Simulation summary

boron monoarsenide (BAs) in F-43m, #216, extrinsic stacking fault on (111) / PBEsol on r²SCAN geometries (remark: not checked against measurements) / planar fault energy 5.8 mJ/m²
elemental cadmium (Cd) in P63/mmc, #194, I2 stacking fault on (0001) / DFT-r2SCAN (remark: not checked against measurements) / planar fault energy 62.6 mJ/m² / unrelaxed fault energy 61.8 mJ/m²
AlN in P63mc, inversion domain boundary of Holt's type on (10-10), after sliding sideways from the ideal structure / HSE06 on r²SCAN geometries (remark: not checked against measurements) / planar fault energy 6154 mJ/m²
aluminium antimonide (AlSb) in F-43m, #216, shifted antiphase boundary on (110), after sliding sideways from the ideal structure / PBEsol on r²SCAN geometries (remark: not checked against measurements) / planar fault energy 487 mJ/m²
gallium mononitride (GaN) in P63mc, #186, I1 stacking fault on (0001) / PBEsol on r²SCAN geometries (remark: not checked against measurements) / planar fault energy 20.4 mJ/m²
cadmium monosulfide (CdS) in P63mc, #186, I1 stacking fault on (0001), under 2% compressive biaxial strain in the plane / PBEsol on r²SCAN geometries (remark: not checked against measurements) / planar fault energy 2.4 mJ/m²
InSb in F-43m, antiphase boundary on (110), after sliding sideways from the ideal structure, under 2% tensile biaxial strain in the plane / DFT-r2SCAN (remark: not checked against measurements) / planar fault energy 207 mJ/m²
carborundum (SiC) in P63mc, #186, double Shockley stacking fault (6,2) on (0001), 4H polytype, Zhdanov numbers counted towards the Si face, with 2×10²⁰ free electrons per cm³ / DFT-r2SCAN (remark: not checked against measurements) / planar fault energy -70.4 mJ/m²
the intrinsic stacking fault on (111) in a random fcc Ag0.917Al0.083 alloy, without segregation / RPBE on r²SCAN geometries (remark: the same calculation in r2SCAN missed its lab check) / fault energy γ 5.3 mJ/m²
rhenium (Re) in P63/mmc, #194, coherent twin boundary on (10-12) / LDA on r²SCAN geometries (remark: not checked against measurements) / planar fault energy 726 mJ/m²
scandium trialuminide (Al3Sc) in Pm-3m, #221, superlattice extrinsic stacking fault on (111), with a shift of 1/3[-1-12] on each of two neighbouring planes / LDA on r²SCAN geometries (remark: the same calculation in r2SCAN missed its lab check) / planar fault energy 176 mJ/m²
beryllium telluride (BeTe) in F-43m, #216, extrinsic stacking fault on (111) / PBEsol on r²SCAN geometries (remark: not checked against measurements) / planar fault energy 10.9 mJ/m²
trinickel silicide (Ni3Si) in Pm-3m, #221, antiphase boundary on (001), with a shift of 1/2[110] / LDA on r²SCAN geometries (remark: the same calculation in r2SCAN missed its lab check) / planar fault energy 657 mJ/m²
elemental magnesium (Mg) in P63/mmc, #194, inclusion of four cubically stacked layers on (0001), both faces together / PBEsol on r²SCAN geometries (remark: not checked against measurements) / planar fault energy 80.1 mJ/m²
boron nitride (BN) in P63mc, #186, I2 stacking fault on (0001) / PBEsol on r²SCAN geometries / planar fault energy -212 mJ/m²
GaP in F-43m, coherent twin boundary on (111), a rotation twin, under 2% tensile biaxial strain in the plane / PBEsol on r²SCAN geometries (remark: not checked against measurements) / planar fault energy 24.8 mJ/m²
platinum (Pt) in Fm-3m, #225, intrinsic stacking fault on (111), under 2% tensile biaxial strain in the plane / DFT-r2SCAN (remark: not checked against measurements) / planar fault energy 412 mJ/m²
iron monoaluminide (FeAl) in Pm-3m, #221, antiphase boundary on (112), with a shift of 1/2[11-1] / RPBE on r²SCAN geometries (remark: the same calculation in r2SCAN missed its lab check) / planar fault energy 490 mJ/m²
CuPd in Pm-3m, antiphase boundary on (110), with a shift of 1/2[1-11], after sliding sideways from the ideal structure / PBEsol on r²SCAN geometries (remark: the same calculation in r2SCAN missed its lab check) / planar fault energy 144 mJ/m²
cadmium(II) telluride (CdTe) in F-43m, #216, coherent twin boundary on (111), a rotation twin, with 10×10²⁰ free electrons per cm³ / LDA on r²SCAN geometries (remark: not checked against measurements) / planar fault energy 14.6 mJ/m²
gallium(III) antimonide (GaSb) in F-43m, #216, intrinsic stacking fault on (111), with 2×10²⁰ free electrons per cm³ / DFT-r2SCAN (remark: not checked against measurements) / planar fault energy 49.4 mJ/m²
elemental silicon (Si) in P63/mmc, #194, I2 stacking fault on (0001) / HSE06 on r²SCAN geometries / planar fault energy -70.9 mJ/m²
vanadium metal (V) in Im-3m, #229, coherent twin boundary on (112), after sliding sideways from the ideal structure, under 2% tensile biaxial strain in the plane / RPBE on r²SCAN geometries (remark: not checked against measurements) / planar fault energy 202 mJ/m²
Al in Fm-3m, intrinsic stacking fault on (111), in a short supercell / PBEsol on r²SCAN geometries (remark: the same calculation in r2SCAN missed its lab check on alloys) / planar fault energy 127 mJ/m²